Computed values

Task: estimate the MACE-MPA-0 (machine-learned potential) result for rutile tin(IV) oxide [P42/mnm] (under biaxial strain of -1.5% in the (001) plane).
Answer: strain-induced change in total energy 4.737 meV per atom and mean in-plane stress (negative in compression) -4.118 GPa

Q: What does PET-OMat-S (machine-learned potential) give for Pt [Fm-3m] (-2.4% uniaxial strain along [110])?
A: The strain-induced change in total energy is 5.070 meV per atom and the axial stress under uniaxial loading (tensile positive) is -4.566 GPa.

Task: estimate the PBE result for α-alane (aluminum trihydride) (under biaxial strain of -0.75% in the (0001) plane).
Answer: strain-induced change in total energy 0.270 meV per atom and mean in-plane stress (negative in compression) -0.393 GPa

Task: estimate the PBEsol result for antifluorite disodium selenide ((111) plane strained biaxially by +1%, remaining dimensions unchanged).
Answer: strain-induced change in total energy 0.807 meV per atom and mean in-plane stress (negative in compression) 0.584 GPa